chromium triiodide, 2D sheet
functional: mBEEF
E_vac − E_CBM: 4.81 eV

ScTeI, S dopant on a Te site in a sheet, substitution level 1/12
functional: HSE06
remark: doubtful
E_vac − E_CBM: 4.07 eV

In3Ga2Sb5 (100) surface (I-4m2, tetragonal), 9.0 Å thick film
functional: HSE06
E_vac − E_CBM: 3.79 eV

WMoS3Se (Pmc2_1, orthorhombic), 2D sheet, 1L
functional: optB88-vdW
remark: doubtful
E_vac − E_CBM: 4.30 eV

W2S3Te, Se dopant on a S site (site 2 of 3) in a sheet, 4.17% Se-doped
functional: PBEsol
remark: doubtful
E_vac − E_CBM: 4.24 eV

CsThS2F (010) surface (P2_1/m, monoclinic), 8.4 Å thick film
functional: PBEsol
E_vac − E_CBM: 2.16 eV

padmaite (PdBiSe), (001) slab, 6.4 Å thick film
functional: r2SCAN+SOC
E_vac − E_CBM: 4.48 eV

Cs2PdHgCl6 (100) surface (I4/mmm, tetragonal), 11.1 Å thick film
functional: r²SCAN
E_vac − E_CBM: 5.00 eV

Hf2TiSiC4 (11-20) surface (P3m1, trigonal), 5.1 Å thick film
functional: PBEsol
E_vac − E_CBM: 2.80 eV

Mo2SSe2Te, 2D sheet
functional: PBEsol
remark: doubtful
E_vac − E_CBM: 3.98 eV

Sr2BeP2 (100) surface (Cmc2_1, orthorhombic), 3.9 Å thick film
functional: HSE06
E_vac − E_CBM: 2.44 eV

CsCrVCl6 (11-20) surface (P312, trigonal), 12.4 Å thick film
functional: PBEsol
E_vac − E_CBM: 4.63 eV

In4GaAs3Sb2 (010) surface (Cm, monoclinic), 4.4 Å thick film
functional: HSE06
E_vac − E_CBM: 3.46 eV

GeSi3 (110) surface (I-42d, tetragonal), 7.8 Å layer with hydrogen surface passivation
functional: HSEsol+SOC
E_vac − E_CBM: 3.25 eV

NaBaAgSnSe4 (100) surface (I-4, tetragonal), 3.7 Å thick film
functional: mBEEF
E_vac − E_CBM: 3.97 eV

Y2NiAs2 (P63/mmc), (11-20) surface, 8.1 Å film
functional: HSE03
E_vac − E_CBM: 3.45 eV